Compound, Symmetry, System, Method, Remark, Result
monoclinic hafnia, -, "S-for-O substitution next to a S-for-O substitution (SO–SO), global-minimum configuration found for each charge state", DD-r2SCAN, not checked against measurements, "min eig(Pij), elastic dipole tensor, q = +2, EF − E_VBM = 0 (positive for expansion) 0.5 eV; median eigenvalue of Pij for q = +2 and EF = Ev (positive = lattice expansion) 13.1 eV; maximum principal elastic dipole, charge +2, EF − E_VBM = 0 (positive for expansion) 33.5 eV"
wurtzite zinc(II) oxide, "P63mc, hexagonal", "interstitial Ni (Ni_i), in the lowest-lying minimum on its diffusion path", DFT-PBEsol, a rival form or path lies close; the supercell may bias an open shell's anisotropy; not checked against measurements, "min eig(Pij), elastic dipole tensor, q = +2, EF − E_VBM = 0 (positive for expansion) 7.8 eV; median eigenvalue of Pij for q = +2 and EF = Ev (positive = lattice expansion) 12.6 eV; maximum principal elastic dipole, charge +2, EF − E_VBM = 0 (positive for expansion) 12.6 eV"
rhombohedral LAO, "R-3c, rhombohedral", "Hf-for-Al substitution next to a Ca-for-La substitution (HfAl–CaLa), global-minimum configuration found for each charge state", HSEsol, "rough, as the host's stress is far from linear; the supercell may bias an open shell's anisotropy; not checked against measurements", "min eig(Pij), elastic dipole tensor, q = +1, EF − E_VBM = 0 (positive for expansion) 13.4 eV; median eigenvalue of Pij for q = +1 and EF = Ev (positive = lattice expansion) 17.9 eV; maximum principal elastic dipole, charge +1, EF − E_VBM = 0 (positive for expansion) 22.8 eV"
monoclinic zirconium dioxide, "P21/c, monoclinic", "Nb-for-Zr substitution next to a Ca-for-Zr substitution (NbZr–CaZr), global-minimum configuration found for each charge state", DD-r2SCAN, the pair may not be bound; the supercell may bias an open shell's anisotropy; not checked against measurements, "min eig(Pij), elastic dipole tensor, q = -3, EF − E_VBM = 0 (positive for expansion) 7.6 eV; median eigenvalue of Pij for q = -3 and EF = Ev (positive = lattice expansion) 11.0 eV; maximum principal elastic dipole, charge -3, EF − E_VBM = 0 (positive for expansion) 23.2 eV"
wurtzite gallium(III) nitride, -, "Sc-for-Ga substitution next to a B-for-Ga substitution (ScGa–BGa), global-minimum configuration found for each charge state", DFT (r2SCAN), not checked against measurements, "algebraically smallest eigenvalue of Pij, the elastic dipole tensor, in the 0 charge state (positive if the crystal expands) -10.9 eV; intermediate eigenvalue of the elastic dipole tensor in charge state 0 (positive for lattice expansion) -9.3 eV; largest eigenvalue of the defect force-dipole tensor at charge 0 (positive when the defect expands the lattice) -7.6 eV"
cubic diamond (carbon), -, "Cr on a lattice site (CrC), global-minimum configuration found for each charge state", hybrid DFT (HSE06), -, "min eig(Pij), elastic dipole tensor, q = -1, EF − E_VBM = 0 (positive for expansion) 27.6 eV; median eigenvalue of Pij for q = -1 and EF = Ev (positive = lattice expansion) 27.6 eV; maximum principal elastic dipole, charge -1, EF − E_VBM = 0 (positive for expansion) 33.7 eV"
cubic gallium(III) arsenide, -, "Te-for-As substitution next to a Ga-on-As antisite defect (TeAs–GaAs), global-minimum configuration found for each charge state", hybrid DFT (HSE06), -, "min eig(Pij), elastic dipole tensor, q = -1, EF − E_VBM = 0 (positive for expansion) 7.9 eV; median eigenvalue of Pij for q = -1 and EF = Ev (positive = lattice expansion) 8.3 eV; maximum principal elastic dipole, charge -1, EF − E_VBM = 0 (positive for expansion) 8.4 eV"
4H-silicon carbide, "P63mc, hexagonal", "vanadium-for-Si substitution next to a Si-on-C antisite defect, global-minimum configuration found for each charge state", DD-r2SCAN, not checked against measurements, "min eig(Pij), elastic dipole tensor, q = +1, EF − E_VBM = 0 (positive for expansion) 7.5 eV; median eigenvalue of Pij for q = +1 and EF = Ev (positive = lattice expansion) 29.3 eV; maximum principal elastic dipole, charge +1, EF − E_VBM = 0 (positive for expansion) 29.3 eV"
zincblende zinc telluride, -, "Te monovacancy next to a P-for-Te substitution (VTe–PTe), global-minimum configuration found for each charge state", hybrid DFT (HSE06), not checked against measurements, "min eig(Pij), elastic dipole tensor, q = +1, EF − E_VBM = 0 (positive for expansion) 1.5 eV; median eigenvalue of Pij for q = +1 and EF = Ev (positive = lattice expansion) 1.5 eV; maximum principal elastic dipole, charge +1, EF − E_VBM = 0 (positive for expansion) 2.7 eV"
wurtzite aluminum nitride, -, "Y-for-Al substitution next to a Hf-for-Al substitution (YAl–HfAl), global-minimum configuration found for each charge state", hybrid DFT (HSE06), not checked against measurements, "min eig(Pij), elastic dipole tensor, q = +1, EF − E_VBM = 0 (positive for expansion) 25.0 eV; median eigenvalue of Pij for q = +1 and EF = Ev (positive = lattice expansion) 27.7 eV; maximum principal elastic dipole, charge +1, EF − E_VBM = 0 (positive for expansion) 27.9 eV"
alpha-aluminum oxide, "R-3c, rhombohedral", "N-for-O substitution next to a Cl-for-O substitution (NO–ClO), global-minimum configuration found for each charge state", DD-r2SCAN, not checked against measurements, "algebraically smallest eigenvalue of Pij, the elastic dipole tensor, in the 0 charge state (positive if the crystal expands) 15.6 eV; intermediate eigenvalue of the elastic dipole tensor in charge state 0 (positive for lattice expansion) 24.3 eV; largest eigenvalue of the defect force-dipole tensor at charge 0 (positive when the defect expands the lattice) 31.5 eV"
cubic yttria, -, "Co-for-Y substitution (CoY), global-minimum configuration found for each charge state", DFT (r2SCAN), the supercell may bias an open shell's anisotropy; not checked against measurements, "min eig(Pij), elastic dipole tensor, q = -1, EF − E_VBM = 0 (positive for expansion) -7.1 eV; median eigenvalue of Pij for q = -1 and EF = Ev (positive = lattice expansion) -7.1 eV; maximum principal elastic dipole, charge -1, EF − E_VBM = 0 (positive for expansion) -3.2 eV"
HfZrO4, Pc, "Al on Hf's site next to Si on Hf's site, an ordered alloy, in its lowest form at each charge", hybrid DFT (HSE06), not checked against measurements, "min eig(Pij), elastic dipole tensor, q = -1, EF − E_VBM = 0 (positive for expansion) -12.7 eV; median eigenvalue of Pij for q = -1 and EF = Ev (positive = lattice expansion) 5.5 eV; maximum principal elastic dipole, charge -1, EF − E_VBM = 0 (positive for expansion) 12.4 eV"
hafnon (hafnium orthosilicate), -, "Sc-for-Hf substitution (ScHf), global-minimum configuration found for each charge state", DFT (r2SCAN), not checked against measurements, "min eig(Pij), elastic dipole tensor, q = -1, EF − E_VBM = 0 (positive for expansion) 1.7 eV; median eigenvalue of Pij for q = -1 and EF = Ev (positive = lattice expansion) 1.7 eV; maximum principal elastic dipole, charge -1, EF − E_VBM = 0 (positive for expansion) 3.2 eV"
cubic aluminum arsenide, -, "Al monovacancy next to a Ti-for-Al substitution (VAl–TiAl), in the lowest-lying minimum on its diffusion path", DFT-PBEsol, not checked against measurements, "min eig(Pij), elastic dipole tensor, q = -2, EF − E_VBM = 0 (positive for expansion) -7.0 eV; median eigenvalue of Pij for q = -2 and EF = Ev (positive = lattice expansion) -5.7 eV; maximum principal elastic dipole, charge -2, EF − E_VBM = 0 (positive for expansion) -4.8 eV"